DFT results

Task: estimate the PBEsol on HSE06 geometries result for technetium substituting for zinc in zinc(II) oxide (charge +2, spin 1/2, about Cs symmetry, nucleus: Tc with 5 O at 1.84 to 2.15 Å, part of the defect and with the most spin) (remark: the ground state is unsure).
Answer: Voronoi spin population of the atom 0.809 electrons

Task: estimate the ωB97M-V/SMD//B3LYP-D4 with 12 explicit outer waters result for the aqueous-phase conversion of [Y(H2O)8]³⁺ to [YBr(H2O)7]²⁺ by coordination of Br⁻ and loss of H2O (remark: this method missed its lab check; the method's mean absolute error on like measurements is 2.5 log units; a species may have a lower form).
Answer: log10 of the stability constant at 25 °C -2.2 and standard Gibbs energy of reaction (Δ_rG°) at 25 °C 12.5 kJ/mol

Task: estimate the r2SCAN molecular dynamics result for one impact of a neutral 25 eV Ne atom on rearranged form of amorphous Si3N4 with F and NH (incident along the normal, aimed at a point 0.1 Å from the highest Si atom, on a line that passes 0.69 Å from F 0.6 Å above the top and 0.10 Å from Si 0.8 Å below the top, slab at 0 K, depths below the host's highest atom, negative above it) (remark: one trajectory, not a mean; a learned potential made the glass).
Answer: total kinetic energy of the slab atoms after 0.8 fs 0.00 eV, total kinetic energy of the slab atoms after 5 fs 0.00 eV, total kinetic energy of the slab atoms after 9.3 fs 0.10 eV, total kinetic energy of the slab atoms after 13.2 fs 3.81 eV, total kinetic energy of the slab atoms after 15.8 fs 10.12 eV and total kinetic energy of the slab atoms after 22.7 fs 13.69 eV

Task: estimate the harmonic transition-state theory on optB88-vdW//rev-vdW-DF2 result for the reaction AlH(iPr-amd)* → AlH* + iPr-amd* on Al-terminated Ni2Al3(10-11) (iPr-amd: N,N'-diisopropylacetamidinate) (remark: the same calculation in rev-vdW-DF2 missed its lab check on barriers).
Answer: log10 of the forward rate constant in s⁻¹ at 200 °C -1.1, log10 of the forward rate constant in s⁻¹ at 300 °C 1.5, log10 of the forward rate constant in s⁻¹ at 400 °C 3.3 and log10(k_rev/s⁻¹) at 300 °C, per site at unit coverages -0.4

Q: What does HSE06-D3(BJ)//r2SCAN+rVV10 with a ωB97M-V cluster correction give for the reaction O-H* + SiCl4 + MeNH2 → O-SiCl3* + MeNH2·HCl (first ligand exchange) on α-cristobalite SiO2(101) with a single-silanol surface concentration of 4.9 × 10¹⁴ cm⁻² (A_cell = 1.63 nm²) (remark: r2SCAN+rVV10 missed its lab check on barriers)?
A: The activation energy from the adsorbed state is 0.51 eV, the E(TS) − E(separated reactants) is -0.87 eV, the ΔE‡_rev (adsorbed products → TS) is 1.73 eV and the overall activation energy (maximum energy increase from any state to any later state, including desorption) is 1.69 eV.

Q: What does r2SCAN on HSE06 geometries give for the vacancy-C pair (V_N–C_N) in h-BN (space group No. 194) (at the measured lattice, charge +1, spin 1/2, about Cs symmetry, nucleus: B with 2 N at 1.40 to 1.41 Å, 2.85 Å from the atom with the most spin)?
A: The C_Q(¹¹B) is -4.04 MHz and the Voronoi spin population of the atom is -0.002 electrons.

Q: What does PBEsol (partly with r2SCAN force constants) + T-matrix and Boltzmann transport give for a Mg-on-Si substitution (Mg_Si) in zinc-blende GeSi (ordered structure, neutral charge state, 2 unpaired electrons, defect concentration 1×10²⁰ cm⁻³) (remark: the same calculation in r2SCAN missed its lab check; leaves out scattering by the defect's spin or reorientation; the change in the bonds probably reaches beyond the atoms calculated; rough, as its electronic state depends on the k-points; the real, disordered material conducts heat much less well)?
A: The κ_lat(200 K) is 50.7 W/mK, the κ_lat(400 K) is 30.0 W/mK and the κ_lat(600 K) is 22.4 W/mK.

Q: What does RPBE//r2SCAN+rVV10 give for the ligand transfer O* + NbCl5 → O-NbCl4* + Cl*, which hands Cl to a top Ga atom (originally bonded to 3 O) on bare (010) face of beta-phase Ga2O3 (1.37 nm² slab cell) (remark: not checked against measurements; a barrierless path may exist; a higher saddle may lie on the way; includes a rearrangement of the surface; the surface is metastable, as it has a lower form)?
A: The barrier height for the reverse reaction is 0.86 eV.